| crystal | symmetry | system | theory | remark | Fermi velocity averaged over the Fermi surface [10⁵ m/s] |
|---|---|---|---|---|---|
| tetragonal CuGaNi2 | #123 | applied [110]–[001] shear of +6.75% | r²SCAN | doubtful | 3.957 |
| orthorhombic AsRb | #63 | - | GGA-PBEsol | doubtful: the k-mesh, or the interpolation on it, may be too coarse | 4.822 |